Q: What does r2SCAN meta-GGA give for an O atom (bonded to 1 Ga and 2 Zn; 2.81 Å from the defect) at an O vacancy holding one H (charge +1; as H on metal; the missing O was bonded to 1 In, 1 Ga and 2 Zn; nearest metals Ga at 1.9 Å, Zn at 2.3 Å, Zn at 2.4 Å, In at 2.5 Å and Zn at 3.2 Å) in glassy InGaZnO4 (remark: not checked against measurements; a learned potential made the glass; without the cell's charged background, about 0.2 eV higher per unit of positive charge; with the core hole its sign may differ)?
A: The ΔE_B(O 1s, initial state) with respect to the pristine-film O average is -0.59 eV and the initial-state oxygen 1s core-electron binding energy minus that of the same atom without the defect is 0.14 eV.